DFT results

| Compound | System | Theory | Remark | Result |
|---|---|---|---|---|
| aqueous conversion of [Zn(C2H3N3)2(H2O)4]²⁺ (octahedral, singlet, ligand bound by 2 ring N, protonated at ring N ×2) to [Zn(C2H3N3)2(H2O)2]²⁺ (tetrahedral, singlet, ligand bound by 2 ring N, protonated at ring N ×2) | balanced by liquid water; ligand, in any protonation state: 1,2,4-triazole | ωB97M-V/SMD//B3LYP-D4 with no outer waters | not checked against measurements | standard Gibbs energy change at 25 °C -1.2 kJ/mol |
| neutral Cd atom interacting with a neutral Lu atom in vacuum | lowest electronic state found, classical scattering by the repulsive part of the potential, by centre-of-mass energy | scalar-relativistic Hartree-Fock | not checked against measurements | momentum-transfer cross section (at 100 eV) 5.31 Å²; momentum-transfer cross section (at 300 eV) 3.37 Å²; momentum-transfer cross section (at 1000 eV) 1.96 Å²; momentum-transfer cross section (at 3000 eV) 1.11 Å² |